Calculated properties

formula & space group & system & method & remark & result \\
\hline
BN & F-43m, cubic & oxygen substitutional on nitrogen paired with hydrogen in an interstitial position (O_N–H_i), charge +1, spin 1/2, about C3v symmetry, nucleus: B with 1 H at 1.22 Å and 3 N at 1.51 Å, 1.22 Å from the atom with the most spin & DD-PBE0 on HSE06 geometries & this charge is never the stable one & isotropic ¹¹B hyperfine coupling a 63.9 MHz; axial ¹¹B hyperfine coupling b (A∥ = a + 2b) 41.0 MHz; quadrupole coupling eQVzz/h of ¹¹B 0.24 MHz; net spin on the atom (in its Voronoi cell) 0.262 electrons \\
wurtzite AlN & - & boron substitutional on aluminum paired with a scandium substitutional on aluminum (BAl–ScAl), charge +1, spin 1/2, about Cs symmetry, nucleus: B with 3 N at 1.48 to 1.53 Å, part of the defect, 2.77 Å from the atom with the most spin & r²SCAN on HSE06 geometries & in a test radical the isotropic part was over 25% off the all-electron value & isotropic ¹¹B hyperfine coupling a 0.03 MHz; axial ¹¹B hyperfine coupling b (A∥ = a + 2b) 0.55 MHz \\